Calculations on the reaction H2(g) + Cl* → H* + HCl(g) (exchange with a surface group; the two bonds swap partners) at a surface Si atom on Cl-covered Si(001)-2×1, strained by −3.0% in its plane (2.22 nm² cell) with transition-state theory on RPBE//r2SCAN+rVV10 (remark: not checked against measurements) yield a log10 of the rate of crossing the barrier in s⁻¹ (from the gas at 1 Torr, per free site, 400 °C) of -12.3, a log10 of the rate of crossing the barrier in s⁻¹ (from the gas at 1 Torr, per free site, 600 °C) of -8.5, a log10 of the rate of crossing the barrier in s⁻¹ (from the gas at 1 Torr, per free site, 800 °C) of -6.2 and a log10 of the rate of crossing the barrier in s⁻¹ (from the gas at 1 Torr, per free site, 1000 °C) of -4.5.
With transition-state theory on r2SCAN+rVV10, we obtain for the reaction GeH4(g) + Cl* → GeH3* + HCl(g) (exchange with a surface group; the two bonds swap partners) at a surface Ge atom next to Si on chlorine-terminated Si(001)-2×1 surface (A = 2.36 nm² per surface cell) (remark: not checked against measurements) a log10 of the rate of crossing the barrier in s⁻¹ (from the gas at 1 Torr, per free site, 400 °C) of -7.6, a log10 of the rate of crossing the barrier in s⁻¹ (from the gas at 1 Torr, per free site, 600 °C) of -5.1, a log10 of the rate of crossing the barrier in s⁻¹ (from the gas at 1 Torr, per free site, 800 °C) of -3.5 and a log10 of the rate of crossing the barrier in s⁻¹ (from the gas at 1 Torr, per free site, 1000 °C) of -2.3.